Simulation summary

LiFe2Ga4 (I4/mmm), (112) surface
functional: r²SCAN
remark: perhaps lowered by a distortion
surface formation energy: 1.11 J m⁻²

Ti5Ni8Al3 (Pm-3m), (111) surface, no spin
functional: r²SCAN
surface formation energy: 2.16 J m⁻²

La6Ni23 (Fm-3m), (100) surface
functional: r²SCAN
surface formation energy: 1.37 J m⁻²

CrSn(10$\bar{1}$1) surface (R3, rhombohedral)
functional: r²SCAN
surface formation energy: 0.64 J m⁻²

AsTeBr(110) surface (F$\bar{4}$3m, cubic)
functional: r2SCAN+rVV10
surface formation energy: 0.23 J m⁻²

PrCd$_3$(311) surface (Fm$\bar{3}$m, cubic)
functional: GGA-PBEsol
surface formation energy: 0.94 J m⁻²

MoC(001) surface (I4$_1$md, tetragonal)
functional: r²SCAN
surface formation energy: 2.96 J m⁻²

Mn$_3$NiSi(201) surface (P2$_1$3, cubic)
functional: r²SCAN
surface formation energy: 1.91 J m⁻²

MgVMo$_3$N$_6$(11$\bar{2}$4) surface (P6$_3$22, hexagonal)
functional: GGA-PBEsol
surface formation energy: 2.30 J m⁻²

La$_2$CuAlO$_6$(01$\bar{1}$8) surface (R32, rhombohedral)
functional: r2SCAN+U
surface formation energy: 1.37 J m⁻²

Hf2MnIr (Fm-3m), (211) surface, no spin
functional: r²SCAN
surface formation energy: 2.83 J m⁻²

Ca$_2$MnAl$_3$(11$\bar{2}$) surface (C2, monoclinic)
functional: r²SCAN
surface formation energy: 1.03 J m⁻²

GeTe(0001) surface (R$\bar{3}$m, rhombohedral)
functional: r2SCAN+rVV10
surface formation energy: 0.14 J m⁻²

BaSrZr$_2$O$_6$(100) surface (Cmmm, orthorhombic)
functional: r²SCAN
surface formation energy: 1.19 J m⁻²

Mg$_2$SiO$_4$(110) surface (I$\bar{4}$2d, tetragonal)
functional: r²SCAN
surface formation energy: 1.23 J m⁻²

Ti$_6$Fe$_{24}$AlSi$_{17}$(011) surface (Immm, orthorhombic), spin polarisation off
functional: r²SCAN
surface formation energy: 2.89 J m⁻²